crystal  space group  case  method  remark  result  observed
Ti5Ru6Zn  Immm, orthorhombic  neutral Zn-on-Ru antisite defect (next to 6 Ru, 6 Ti and 2 Zn), calculated in a cell of 24 atoms  DFT-r2SCAN  -  average nearest-neighbor outward relaxation at the defect site 0.015 Å; maximum host-atom displacement Δr_max 0.087 Å  -
La2MoO6  P21/c  neutral Mo-on-La antisite, 36-atom cell  DFT-r2SCAN  -  total magnetization of the cell 3 Bohr magnetons  -
ramsdellite titanium dioxide  -  W incorporated on the Ti sublattice, 1 of 8 replaced  SOGGA11  doubtful: the moment doesn't fit the electron count, so bands are partly filled on this k-mesh  computed largest Eg near the Fermi energy 2.728 eV; computed E_gap (HOMO-LUMO) 0.000 eV  undoped TiO2 (anatase, I41/amd): band gap = 3.2 eV (bulk)
Cs5H4Br  C2/m, monoclinic  -  PET-OMat-S (machine-learned potential)  without LO-TO splitting  top zone-centre optical mode 590 cm⁻¹  -
Nb2WMoSi8  Cmm2  neutral Si vacancy (next to 4 Nb, 5 Si and 1 W), 36-atom cell  DFT-r2SCAN  -  density of states within about 0.4 eV of the Fermi energy 0.329 states/eV per atom  -
Pd3Ag2Sn(0 1 0) slab  Cmmm, orthorhombic  thickness t = 18.4 Å  DFT-PBEsol  -  surface energy per unit area 1.39 J m⁻²  -
RuPd7  Fm-3m, cubic  neutral O interstitial, calculated in a cell of 32 atoms  vdW-DF-C09  -  density of states within about 0.4 eV of the Fermi energy 1.563 states/eV per atom  -
YPd5Al2  Fmmm  -  DFT-r2SCAN  -  lattice parameter c 14.89 Å  -
V6MoWMn8  Fmmm, orthorhombic  -  DFT-PBEsol  -  density of states within about 0.4 eV of the Fermi energy 0.790 states/eV per atom; enthalpy of mixing ΔH_mix from the Pmmm end members V3WMn4 and V3MoMn4 0.283 meV per atom  -
monoclinic V6C5  C2/m  neutral N interstitial, 33-atom cell, V-rich  DFT (LDA)  doubtful: it includes the strain energy of another functional's geometry  energy of formation -1.43 eV  -
TiVC2  P63/mmc  (11-20) surface, 6.0 Å film  HSEsol  doubtful: it includes the strain energy of another functional's geometry  surface energy per unit area 3.56 J m⁻²  -
MnPdS2(11-20) slab  R-3m, rhombohedral  thickness t = 4.7 Å  DFT-PBEsol  -  electron work function 5.16 eV  -
CaMgCu  P4/nmm  (100) surface, 4.2 Å film  DFT-HSE06  doubtful  density of states within about 0.2 eV of the Fermi energy 0.420 states/eV per atom  -
La4O  R-3m, rhombohedral  N incorporated on the O sublattice, 1 of 7 replaced  DFT-HSE06  doubtful: it includes the strain energy of another functional's geometry  energy of substitution 3.13 eV  -
Sc4AlN5  I4/m, tetragonal  neutral N vacancy (next to 1 Al and 5 Sc), calculated in a cell of 30 atoms  DFT-HSE06  doubtful  total magnetization of the cell 0.248 Bohr magnetons; largest atomic spin magnetic moment 0.020 Bohr magnetons  -
La4BBrCl4(1 0 0) slab  C2/m, monoclinic  thickness t = 8.6 Å  PET-MAD-S 1.6 (machine-learned potential)  -  surface energy per unit area 0.14 J m⁻²  -
KAuCl2  C2/m  (100) surface, 16.3 Å film  DFT-HSE06  -  electron affinity χ 2.29 eV  -
CrNi5  P-62m, hexagonal  Mn incorporated on the Ni sublattice (next to 3 Cr and 9 Ni), 1 of 30 replaced  DFT-r2SCAN  -  density of states within about 0.4 eV of the Fermi energy 1.174 states/eV per atom; spin polarization P close to the Fermi level -15.87 %; total magnetization of the cell 36.86 Bohr magnetons; largest atomic spin magnetic moment 3.561 Bohr magnetons  -
HfNb2Ga2  P4/mbm, tetragonal  -  HISS  -  density of states within about 0.2 eV of the Fermi energy 0.457 states/eV per atom  -
Pd6Cu2Ge  P-62m, hexagonal  neutral Cu-on-Pd antisite defect (13-fold site), 27-atom supercell, referenced to the pure elements  r2SCAN+D3(BJ)  doubtful: it includes the strain energy of another functional's geometry  energy of formation 0.29 eV  -
TaW2Mo2(0001) slab  R-3m, rhombohedral  thickness t = 13.7 Å  DFT-HSE06  -  computed bandgap energy 0.00 eV  -
Sc5PtAu4  P4/mmm, tetragonal  Mg incorporated on the Sc sublattice (site 2 of 3), 1 of 20 replaced  DFT-PBEsol  -  energy of substitution 0.28 eV  -
SrPdNiGa5(0 1 0) slab  Imm2, orthorhombic  thickness t = 10.7 Å  DFT-r2SCAN  -  surface energy per unit area 1.13 J m⁻²  -
SrZn2Al6  P4/mmm, tetragonal  neutral Sr-on-Al antisite defect (site 1 of 3), 36-atom supercell, referenced to the pure elements  DFT-r2SCAN  -  energy of formation 1.15 eV  -
CaCoPdGe2  I-4m2, tetragonal  neutral Ge vacancy, calculated in a cell of 25 atoms  DFT-HSE06  -  density of states within about 0.4 eV of the Fermi energy 0.335 states/eV per atom; spin polarization P close to the Fermi level 11.30 %; total magnetization of the cell 8.208 Bohr magnetons; largest atomic spin magnetic moment 1.893 Bohr magnetons  -
distrontium cerate (Sr2CeO4)  Pbam, orthorhombic  -  HISS+SOC  -  computed bandgap energy 4.89 eV  -
LiFeAl2O6(0 1 0) slab  C2/m, monoclinic  thickness t = 4.2 Å  DFT-PBEsol  not the ground state  surface energy per unit area 1.65 J m⁻²  -
MgCdZn4S2Se4  P1, triclinic  -  DFT-HSE06  -  B0 61 GPa  -
Mg2B(0 1 0) slab  C2/m, monoclinic  thickness t = 9.4 Å  DFT-PBEsol  -  electron work function 3.78 eV  -
ferroelectric lithium niobate  -  Pt incorporated on the Nb sublattice, 1 of 8 replaced  DFT-r2SCAN  -  total magnetization of the cell 0.999 Bohr magnetons; largest atomic spin magnetic moment 0.374 Bohr magnetons  -
ScAg4(1 1 0) slab  I4/m, tetragonal  thickness t = 4.6 Å  SevenNet-0 (machine-learned potential)  -  surface energy per unit area 1.08 J m⁻²  -
IrCo5Al6  Cmmm  -  DFT-r2SCAN  -  computed bandgap energy 0.00 eV  -